{"formula": "Yb4Os7Ge6", "sg": "Im-3m", "xc": "DFT-r2SCAN", "electric field gradient asymmetry η at the germanium nucleus": 0.15}
{"formula": "Ba₈In", "sg": "I4/mmm, tetragonal", "xc": "DFT-r2SCAN", "electric field gradient asymmetry η at the indium nucleus": 0.00}
{"formula": "TlAuI₂Br₆", "sg": "P1̄, triclinic", "xc": "r2SCAN+rVV10", "electric field gradient asymmetry η at the thallium nucleus": 0.18, "electric field gradient V_zz at Au [×10²¹ V/m²]": -5.04, "electric field gradient asymmetry η at the gold nucleus": 0.39, "Au quadrupolar coupling constant C_Q (absolute value) [MHz]": 66.7, "Au NQR frequency ν_NQR (highest line) [MHz]": 34.2}
{"formula": "Ti₂Ni₉Pt", "sg": "P4/mmm, tetragonal", "xc": "DFT-r2SCAN", "electric field gradient asymmetry η at the titanium nucleus": 0.00, "Ti quadrupolar coupling constant C_Q (absolute value) [MHz]": 0.244, "Ti NQR frequency ν_NQR (highest line) [MHz]": 0.052, "electric field gradient V_zz at Pt [×10²¹ V/m²]": -3.06, "electric field gradient asymmetry η at the platinum nucleus": 0.00}
{"formula": "TaCoRuIr", "sg": "Pmmm", "xc": "DFT-r2SCAN", "electric field gradient asymmetry η at the tantalum nucleus": 0.74, "electric field gradient asymmetry η at the cobalt nucleus": 0.67}
{"formula": "Ca₈CdTl₂", "sg": "C2/m, monoclinic", "xc": "DFT-r2SCAN", "electric field gradient asymmetry η at the cadmium nucleus": 0.74, "electric field gradient asymmetry η at the thallium nucleus": 0.54}
{"formula": "VWIrPt", "sg": "Pmmm, orthorhombic", "xc": "DFT-r2SCAN", "electric field gradient asymmetry η at the tungsten nucleus": 0.29}
{"formula": "PdPt₂Cu", "sg": "Imma, orthorhombic", "xc": "DFT-r2SCAN", "electric field gradient asymmetry η at the palladium nucleus": 0.81}